1. KCuFe₂O₄ (P6̄m2): r2SCAN+U calculated Kane energy at the minimum direct band gap 0.13 eV, calculated offset of the absorption edge above Eg 0.05 eV, birefringence value (Δn) at λ = 589 nm 0.252, refractive index at a wavelength of 589 nm 2.52
2. Be₅Si₂N₆ (Pmm2): r2SCAN atomic volume 8 Å^3/atom
3. (101)-oriented Mg₂Au surface (P4/nmm): r2SCAN work function 3.4 eV
4. BaCaCdSb2 (Cmc21): r2SCAN+rVV10 calculated minimum direct band gap 0.82 eV
5. beryllium arsenide (Ia3̄), temperature: 900, bands: hse06, carriers: holes, doping: 19: strained cells' stresses (r2SCAN) longitudinal elastic constant cl (input to AMSET) 170 GPa
6. Ca₄Ta₃NbN₈ (R3̄m): r2SCAN bulk modulus B0 211 GPa
7. Fe8Co7Ni (R3m): r2SCAN atomic volume 11 Å^3/atom
8. Zr₆CCl₁₂ (R3̄): r2SCAN shear modulus G 21 GPa, elastic modulus 50 GPa